r²SCAN predicts that orthorhombic Nd₃O₇Ta (Cmc2₁, No. 36) has a bulk modulus of 128 GPa. HSE06 predicts that Pb2MoO5 (C2/m) has a theoretical least direct gap of 4.07 eV.